Formula, System, Theory, Remark, Result
gas-phase insertion pathway from Nb(CH₃)₃Cl₂ + SiCl₂ to Nb(SiCl₂CH₃)(CH₃)₂Cl₂, -, transition-state theory with Eckart tunneling on PBE0-D3(BJ)//ωB97X-D3(BJ), the same calculation in ωB97M-V missed its lab check on rates; a lower saddle may exist; may be far slower at low pressure, log10 of the high-pressure-limit rate constant (cm³ molecule⁻¹ s⁻¹) at 100 °C -16.4; log10 of the high-pressure-limit rate constant (cm³ molecule⁻¹ s⁻¹) at 200 °C -16.0; log10 of the high-pressure-limit rate constant (cm³ molecule⁻¹ s⁻¹) at 300 °C -15.8; log10 of the high-pressure-limit rate constant (cm³ molecule⁻¹ s⁻¹) at 400 °C -15.6
polar orthorhombic (Pca21) Hf₀.₅Zr₀.₅O₂ with Y on 12.5% of the cation sites and compensating vacancies on 3.12% of the O sites, "(001) thin film, in-plane biaxial strain 0%, one Hf₁₄Zr₁₄Y₄O₆₂ quasirandom supercell, homogeneous ferroelectric switching along the Pbcm path in which O²⁻ penetrates the cation planes", r²SCAN+rVV10, this method missed its lab check; real films switch at far lower fields, "Ec,int from the path's maximum slope, forward direction 20.6 MV/cm; intrinsic coercive field from max. dE/dP along the path, backward switching 29.9 MV/cm"
gas-phase dissociative ionization e⁻ + P(NH2)(NHtBu)2 → P(NH2)(NHtBu) + NHtBu⁺ (rearranged) + 2 e⁻, -, B2GP-PLYP-D3(BJ)//ωB97X-D3(BJ), not checked against measurements, thermochemical reaction threshold ΔE(0 K) 8.11 eV
BP (space group F-43m) doped with Si to 2.7×10²¹ cm⁻³ (6.25% substitution of B), "non-SOC calculation, ordered array of neutral impurities, host at its undoped r2SCAN lattice constants", HSE06 on r²SCAN geometries, this method missed its lab check; the Fermi level is uncertain, EF − EV 2.271 eV